Simulation summary

When monoclinic C₁₀H₄Cl₄N₂O₂ in No. 15 (at 1.5 GPa) is calculated with rVV10, the lowest optical-branch frequency at the BZ center (negative for an imaginary mode) is 26.18 1/cm.
We ran OFR2 on cadmium silicon phosphide chalcopyrite (-1.5% biaxial strain in the (001) plane) and found that its CBM effective mass is 0.34 m_e.
When trigonal Hf1 Mo1 S6 Sn1 in No. 156 (at 4 GPa) is calculated with HISS, the theoretical VBM–CBM gap is 0.0 eV.
We ran r²SCAN on Mn2Ni2PdCu in I4/mmm (I4/mmm order with 56% unlike pairs) and found that its net magnetization is 1.6 μ_B/atom.
We ran HSE06 on orthorhombic N2 Sc4 Te3 in No. 62 and found that its volume is 23 A^3/atom.
We ran SCAN on monoclinic La1 Ru1 Si1 Sn1 in No. 11 and found that its density of states N(E) averaged over approximately E_F ± 0.2 eV is 0.337 states/eV per atom.
We ran HSE06 on trigonal Ir1 O6 Ru2 in No. 164 and found that its theoretical VBM–CBM gap is 0.0 eV.
When hexagonal Ga1 Mg2 Ru1 in No. 194 is calculated with r²SCAN, the E_form is -0.2 eV per atom.
We ran r²SCAN on hexagonal Cu2 Ga2 Hf1 Zr1 in No. 187 (P-6m2 order with 75% unlike pairs) and found that its E_form is -0.5 eV per atom.
We ran vdW-DF3-opt1 on orthorhombic Ge1 Pd1 Ti1 in No. 62 (-1.5% biaxial strain in the (100) plane) and found that its theoretical VBM–CBM gap is 0.0 eV.
We ran LDA on trigonal Mo2 Nb1 Se4 Te2 in No. 156 (remark: doubtful: it includes the strain energy of another functional's geometry) and found that its E_form is -0.6 eV per atom.
When tetragonal Ge1 Mn2 W1 in No. 123 (+0.75% biaxial strain in the (001) plane) is calculated with PBEsol, the 589 nm reflectivity is 62.76 %, the index of refraction n for 589 nm light is 3.889, the 589 nm extinction coefficient is 4.228, the index of refraction n for 193 nm light is 1.564 and the 193 nm extinction coefficient is 2.841.